Simulation summary

Calculations on hexagonal SrNiO3 (space group P63/mmc) (+0.8% biaxial strain in the (11-20) plane) with HSE06 yield a computed Eg (direct) of 3.324 eV, an orientationally averaged effective hole mass (harmonic average) of 2.935 m_0, a ΔE vs. the undeformed cell of 1.176 meV/atom and an average in-plane normal stress (+ tensile, − compressive) of 1.971 GPa. With r2SCAN, we obtain for AgC5N6H3 (space group P21/c) (+2.4% uniaxial strain along [001]) a computed Eg of 1.70 eV. With r2SCAN, we obtain for yttrium monocarbide (space group F-43m) an enthalpy of formation of 0.33 eV/atom. Calculations on Co2Pd2Ni (space group I4mm) with PET-OMat-S (machine-learned potential) yield a V/N of 12.7 A^3/atom. Calculations on Zr4MoGa (space group P4/mcc) with WC yield a DOS within ~0.4 eV of EF of 1.087 states/eV per atom. Calculations on Y3Sc3C2 (space group C2) with r2SCAN+SOC yield a computed Eg of 0.00 eV. With r2SCAN, we obtain for Au2CuSn4 (space group C2/m) a cell parameter a of 12.77 Å, a unit cell dimension b of 4.186 Å, a cell length c of 7.081 Å, a density of 9.816 g/cm³, a nearest-neighbor distance averaged over all atoms of 2.700 Å and a cell angle beta (conventional cell) of 123.6 °. With TM, we obtain for Rh3IrAl4 (space group P4/mmm) a DOS within ~0.2 eV of EF of 0.274 states/eV per atom. Calculations on wolfram (space group Pm-3n) with r2SCAN+SOC yield a DOS within ~0.2 eV of EF of 0.329 states/eV per atom. Calculations on Ni5PdAl2 (space group I4/mmm) with r2SCAN yield a density of 8.105 g/cm³, a nearest-neighbor distance averaged over all atoms of 2.531 Å, a cell parameter a of 5.061 Å, a cell length c of 7.259 Å and an average Pd-site bond length (12 nearest neighbors) of 2.543 Å. With B1WC, we obtain for C8H7ClO2Ru (space group P-1) a computed Eg of 3.95 eV. With PBEsol, we obtain for bismuth(III) fluoride (space group P63/mmc) (at 7.5 GPa) an E_onset (α = 10 μm⁻¹) of 5.442 eV, a reflectivity at 589 nm of 12.17 %, a refractive index n (λ = 589 nm) of 2.072, an extinction coefficient k at 589 nm of 0.000, a refractive index n (λ = 193 nm) of 2.518 and an extinction coefficient k at 193 nm of 1.243. Experiment gives BiF3 (phase not stated) at ambient pressure a refractive index of 1.74 (at 589 nm).